Calculated properties

MgGa2SSe3 (P1) was studied in DFT-HSE06, where its heat of formation equals -0.95 eV/atom.
Within DFT-r2SCAN, Y₂Fe₃Al (#166) is found to have a heat of formation of -0.14 eV/atom.
Within PET-OMat-S (machine-learned potential), Er3Co2Zn (P4/mmm) is found to have a heat of formation of -0.25 eV/atom.
Within TPSS, Sc₄In₃N₇ (#139) (I4/mmm order with 57% unlike pairs) (remark: doubtful: it includes the strain energy of another functional's geometry) is found to have a heat of formation of -1.01 eV/atom.
AsS (#164) was studied in MACE-MPA-0 (machine-learned potential) (remark: doubtful: it includes the strain energy of another functional's geometry), where its heat of formation equals -0.04 eV/atom. In experiments on AsS (α, realgar, P21/c), the formation enthalpy is -36 kJ/mol, or -0.187 eV/atom (298.15 K).
Within revTPSS, SbSe₂ (#205) (remark: doubtful: it includes the strain energy of another functional's geometry) is found to have a heat of formation of -0.02 eV/atom.
Within DFT-r2SCAN, Sr2TaNbO7 (Amm2) is found to have a heat of formation of -3.30 eV/atom.
Within RPA@r2SCAN, LiNCO (#63) is found to have a heat of formation of -1.03 eV/atom.
Within WC, Ba₄AlInSn₂As₂ (#6) (remark: doubtful: it includes the strain energy of another functional's geometry) is found to have a heat of formation of -0.74 eV/atom.
Within HSE06+D3(BJ), SeS2 (R-3m) (remark: doubtful: it includes the strain energy of another functional's geometry) is found to have a heat of formation of 0.30 eV/atom.
TiIr₂Al (#225) was studied in TM, where its heat of formation equals -0.87 eV/atom.
Within DFT-PBEsol, K2PbI4 (Imma) is found to have a heat of formation of -1.18 eV/atom.